Calculated properties

- Zn7S5Se2 in #119: PBEsol V/N 20.0 A^3/atom
- Mn2FeNi9 in Cmmm: vdW-DF-cx density of states N(E) averaged over approximately E_F ± 0.4 eV 0.904 states/eV per atom, degree of spin polarisation around E_F -6.16 %, maximum local spin moment 3.158 μ_B
- Sc3BiSe2Te4 in #160: PBE+D3(BJ) E_f -1.06 eV/atom
- ZnTe in P63mc: PBEsol computed min. direct gap 1.236 eV; vs observed: ZnTe (F-43m): band gap = 2.26 eV (298 K)